Simulation summary

## ordered Sr2.5Ca0.5Al2 (P4/mmm, No. 123)
PET-OMat-S (machine-learned potential) results
lowest optical phonon at the zone centre (negative if imaginary): 37.90 cm⁻¹

## tetragonal CHN, under 1.5 GPa
r2SCAN+D3(BJ) results
lowest optical phonon at the zone centre (negative if imaginary): 255.9 cm⁻¹

## La2Pd2O7 (Fd-3m)
DFT (PBEsol) results
lowest optical phonon at the zone centre (negative if imaginary): 51.53 cm⁻¹
birefringence (extraordinary less ordinary index): 0.000

## CuGa2SbS2 (I-4m2, No. 119)
DFT (PBEsol) results
lowest optical phonon at the zone centre (negative if imaginary): 49.22 cm⁻¹